First-principles data

| Formula | Space group | Case | Theory | Remark | Result |
|---|---|---|---|---|---|
| Li8CoS6 | P63cm | - | PBE | - | volume 17.8 Å³ per atom |
| ZrTi$_{2}$N$_{3}$ | C2/m, #12 | C2/m order | r²SCAN | - | density of states within about 0.4 eV of the Fermi level 0.412 states/eV per atom; energy relative to the Immm order -5.316 meV/atom |
| Ge$_{2}$Si | C2/m, #12 | +0.5% biaxial strain in the (010) plane | Tersoff (force field) | - | volume 21.9 Å³ per atom |
| Hf$_{2}$ZrTiO$_{8}$ | Pmm2, #25 | at 5 GPa | PBE | doubtful: the differences between the cells may be largely numerical noise or rounding | hole mass (harmonic mean over directions) 1.195 m_e |
| Hf3VB4 | Pm | - | PET-OMat-S (machine-learned potential) | without LO-TO splitting | top optical phonon 716 cm⁻¹ |
| VReSe$_{4}$ | P$\bar{6}$m2, #187 | on the lattice of MoReSe4 | r²SCAN | - | net moment 0.27 μB per atom |
| TaCrN$_{2}$ | P$\bar{6}$, #174 | - | MACE-MPA-0 (machine-learned potential) | - | elastic constant C44 94.57 GPa |
| HfZrGe2O8 | C222 | - | PBE | - | volume 12.7 Å³ per atom |